We ran DFT-LDA on CaO (Cmcm) and found that its ΔE relative to the B1 phase is 99.84 meV per atom.

We ran DFT (PBEsol) on hexagonal SrO (P6$_3$/mmc) (started as wurtzite) and found that its ΔE relative to the B1 phase is 73.88 meV per atom.